{"compound": "Na2ZnSn2S6", "space_group": "Fdd2", "method": "r2SCAN+rVV10", "magnetic moment [μ_B/atom]": 0.0}
{"compound": "SiO2", "space_group": "Ama2", "method": "r²SCAN", "magnetic moment [μ_B/atom]": 0.0}